With DFT-r2SCAN, we obtain for cubic perovskite SrSiO3 (at T = 300 K) a percentage ratio of third-order to harmonic forces under classical thermal sampling of 11, a Γ_4ph as a percentage of Γ_total for heat-carrying phonons of 5 and a percentage of lattice thermal conductivity from wave-like tunnelling of 3. Calculations on PtBa3Se2 in Immm (at T = 300 K) with r2SCAN+rVV10 yield a percentage ratio of third-order to harmonic forces under classical thermal sampling of 20, a Γ_4ph as a percentage of Γ_total for heat-carrying phonons of 12 and a percentage of lattice thermal conductivity from wave-like tunnelling of 3. With DFT-r2SCAN, we obtain for BiGdSr2O6 in P21/c (at T = 300 K) a percentage ratio of third-order to harmonic forces under classical thermal sampling of 16, a Γ_4ph as a percentage of Γ_total for heat-carrying phonons of 11 and a percentage of lattice thermal conductivity from wave-like tunnelling of 13. With r2SCAN+rVV10, we obtain for UBaP2S8 in P42/mbc (at T = 600 K) a percentage ratio of third-order to harmonic forces under classical thermal sampling of 24, a Γ_4ph as a percentage of Γ_total for heat-carrying phonons of 14 and a percentage of lattice thermal conductivity from wave-like tunnelling of 19.